Calculated properties

## SrPd2Al (R-3m)
optB88-vdW results
calculated band gap: 0.00 eV

## WSnS4 (Pmmn), ultrathin sheet, 1 layer
hybrid DFT (HSE06) results
calculated band gap: 0.00 eV

## Sc4Ga2O (I4/mmm), (100) facet, 8.4 Å film
DFT (PBEsol) results
calculated band gap: 0.00 eV

## SrCuS2 (Cmcm)
PBEsol+DMFT results
calculated band gap: 0.00 eV

## GdPt2Ge2 (P4/nmm), (100) surface, 6.4 Å film
hybrid DFT (HSE06) results
calculated band gap: 0.00 eV

## Mo2Ni (I4/mcm), (101) facet, 3.7 Å film
DFT (LDA) results
calculated band gap: 0.00 eV

## YScSb2, (001) thin film, about 8 Å thick ({110} on the underlying cubic axes), with Bi for the outermost Sb
hybrid DFT (HSE06) results
calculated band gap: 0.00 eV

## Ga5P2AsSb2 (Imm2), (010) facet, 8.1 Å film
hybrid DFT (HSE06) results
calculated band gap: 1.18 eV

## BaCa2Br6 (P-31m), (11-20) facet, 14.7 Å film
HSEsol results
calculated band gap: 5.44 eV

## Y2NiAs2 (P63/mmc), (11-20) surface, 8.1 Å film
hybrid DFT (HSE06) results
calculated band gap: 0.57 eV

## PdNiCu2 (R-3m), (11-20) facet, 7.8 Å film
AM05 results
calculated band gap: 0.00 eV

## In2Ga2N3As (Cm), (010) facet, 8.5 Å film
hybrid DFT (HSE06) results
calculated band gap: 0.87 eV

## Y6CSe5 (C2/m), (010) facet, 11.9 Å film
hybrid DFT (HSE06) results
calculated band gap: 0.00 eV

## ZrNbSb (Pnma), (100) surface, 11.0 Å film
hybrid DFT (HSE06) results
calculated band gap: 0.00 eV

## Ca2ZnGa6 (C2/m), (110) facet, 5.0 Å film
r2SCAN+D3(BJ) results
calculated band gap: 0.00 eV

## Ta4N3 (Fmmm)
HSEsol results
calculated band gap: 0.00 eV

## In4AlSb5 (I-4m2), (100) facet, 6.9 Å film
HISS results
calculated band gap: 0.78 eV

## Pt3NiO8 (R-3m), sheet, 2 layers
HISS results
calculated band gap: 2.65 eV

## Ga2SeS (P2/m)
evGW0@r2SCAN results
calculated band gap: 2.46 eV

## Y3Rh2Sn, (101) film, about 10 Å thick (on the ordered crystal's own axes), with Co for the outermost Rh
hybrid DFT (HSE06) results
calculated band gap: 0.00 eV

## La3Pt4Ga4 (Immm)
DFT (PBEsol) results
calculated band gap: 0.00 eV

## CaCo2N2 (I4/mcm)
hybrid DFT (HSE06) results
calculated band gap: 0.00 eV

## Ni2In3 (P-3m1), (11-20) surface, 8.7 Å film
HISS results
calculated band gap: 0.00 eV

## Zr2TiPtS8 (P2/m)
DFT (LDA) results
calculated band gap: 0.34 eV